Task: estimate the r²SCAN+rVV10 + harmonic transition-state theory on rescaled r²SCAN geometries and vibrations result for diffusion of interstitial F in titanium aluminide (TiAl) (P4/mmm, no. 123) (in the fastest direction, along [001], under 1 bar of F2, as if the solution stayed dilute and no compound formed) (remark: not checked against measurements; run without spin, though r2SCAN would give the crystal moments; beyond the dilute limit, so only a formal value).
Answer: log₁₀ of the permeability Φ (atoms m⁻¹ s⁻¹) at 100 °C 37.5, log₁₀ of the permeability Φ (atoms m⁻¹ s⁻¹) at 400 °C 29.1 and log₁₀ of the permeability Φ (atoms m⁻¹ s⁻¹) at 800 °C 25.2

Q: What does r²SCAN + harmonic transition-state theory give for diffusion of interstitial H in titanium diboride (TiB$_{2}$) (P6/mmm, no. 191) (no tunneling, in the fastest direction, within the (001) plane, under 1 bar of H2, as if the solution stayed dilute and no compound formed) (remark: not checked against measurements)?
A: The log₁₀ of the permeability Φ (atoms m⁻¹ s⁻¹) at 100 °C is -10.1, the log₁₀ of the permeability Φ (atoms m⁻¹ s⁻¹) at 400 °C is 2.7 and the log₁₀ of the permeability Φ (atoms m⁻¹ s⁻¹) at 800 °C is 8.6.

Q: What does RPBE + harmonic transition-state theory on rescaled r²SCAN geometries and vibrations give for diffusion of interstitial O in titanium trialuminide (TiAl$_{3}$) (I4/mmm, no. 139) (in the fastest direction, nearly isotropic, under 1 bar each of H2O and H2, as if the solution stayed dilute and no compound formed) (remark: not checked against measurements)?
A: The log₁₀ of the permeability Φ (atoms m⁻¹ s⁻¹) at 100 °C is 10.6, the log₁₀ of the permeability Φ (atoms m⁻¹ s⁻¹) at 400 °C is 15.0 and the log₁₀ of the permeability Φ (atoms m⁻¹ s⁻¹) at 800 °C is 17.3.

Task: estimate the r²SCAN+rVV10 + harmonic transition-state theory on rescaled r²SCAN geometries and vibrations result for diffusion of interstitial F in tungsten (W) (Im$\bar{3}$m, no. 229) (under 1 bar of F2, as if the solution stayed dilute and no compound formed) (remark: not checked against measurements).
Answer: log₁₀ of the permeability Φ (atoms m⁻¹ s⁻¹) at 100 °C -25.8, log₁₀ of the permeability Φ (atoms m⁻¹ s⁻¹) at 400 °C -6.4 and log₁₀ of the permeability Φ (atoms m⁻¹ s⁻¹) at 800 °C 2.7

Task: estimate the r²SCAN+rVV10 + harmonic transition-state theory on rescaled r²SCAN geometries and vibrations result for P migration by the interstitial mechanism in Ir (Fm-3m) (under 1 bar each of PH3 and H2, as if the solution stayed dilute and no compound formed) (remark: not checked against measurements; the small cell strains the interstitial, raising its energy; the small cell strains the saddle, raising its energy).
Answer: log₁₀ of the permeability Φ (atoms m⁻¹ s⁻¹) at 100 °C -51.3, log₁₀ of the permeability Φ (atoms m⁻¹ s⁻¹) at 400 °C -18.2 and log₁₀ of the permeability Φ (atoms m⁻¹ s⁻¹) at 800 °C -2.8

Task: estimate the PBEsol + harmonic transition-state theory on rescaled r²SCAN geometries and vibrations result for Cl migration by the interstitial mechanism in Rh (Fm-3m) (under 1 bar of Cl2, as if the solution stayed dilute and no compound formed) (remark: not checked against measurements; the small cell strains the interstitial, raising its energy; the small cell strains the saddle, raising its energy).
Answer: log₁₀ of the permeability Φ (atoms m⁻¹ s⁻¹) at 100 °C -75.2, log₁₀ of the permeability Φ (atoms m⁻¹ s⁻¹) at 400 °C -33.8 and log₁₀ of the permeability Φ (atoms m⁻¹ s⁻¹) at 800 °C -14.6

Q: What does RPBE + harmonic transition-state theory on rescaled r²SCAN geometries and vibrations give for O migration by the interstitial mechanism in Pd (Fm-3m) (under 1 bar of O2, as if the solution stayed dilute and no compound formed) (remark: the same calculation in r2SCAN missed its lab check on diffusivities; run without spin, though r2SCAN would give the crystal moments)?
A: The log₁₀ of the permeability Φ (atoms m⁻¹ s⁻¹) at 100 °C is -4.3, the log₁₀ of the permeability Φ (atoms m⁻¹ s⁻¹) at 400 °C is 5.6 and the log₁₀ of the permeability Φ (atoms m⁻¹ s⁻¹) at 800 °C is 10.3.

Task: estimate the PBEsol + harmonic transition-state theory on rescaled r²SCAN geometries and vibrations result for diffusion of interstitial F in ScAl (Pm$\bar{3}$m, no. 221) (under 1 bar each of HF and H2, as if the solution stayed dilute and no compound formed) (remark: not checked against measurements).
Answer: log₁₀ of the permeability Φ (atoms m⁻¹ s⁻¹) at 400 °C 11.4 and log₁₀ of the permeability Φ (atoms m⁻¹ s⁻¹) at 800 °C 14.0